Computed values

RPBE ΔSCF on r2SCAN+rVV10 geometries run on Mo(110)-(2×1) with 0.5 ML of O in threefold hollow sites, surface Mo atom (bonded to O and 10 Mo, and to Cl of the adsorbate; 1.1 Å below the adsorbate-free surface's top heavy atom; one of 2 alike) beside reacted BCl3 (split into BCl2 (on Mo and O) and Cl (on Mo)), adsorbed at an areal density of 0.89/nm² (remark: its lab check passed, but had no case like this; other products may be lower) finished: Mo 3d5/2 core-level binding energy (CLBE, Fermi-level reference, aligned to one measured peak) = 228.02 eV, Mo 3d5/2 core-level shift with respect to the substrate line = 0.12 eV